Computed values

We ran PBEsol ΔSCF on r²SCAN+rVV10 geometries on an O atom (in O3; bonded to O, and to C of the surface) of reacted O3 (turned into CH3O3 (with CH3 from the slab, on Si)) on amorphous SiO2 with 2.1 OSiMe3 and 2.1 OH per nm² (coverage 0.69 per nm²) (remark: its lab check passed, but had no case like this; one small patch, and a learned potential made the glass; the surface is metastable, as it has a lower form; other products may be lower) and found that its O 1s core-level binding energy (CLBE, from the surface's pre-adsorption vacuum level, aligned to one measured peak) is 538.81 eV and its XPS chemical shift of O 1s from the substrate component is 1.26 eV.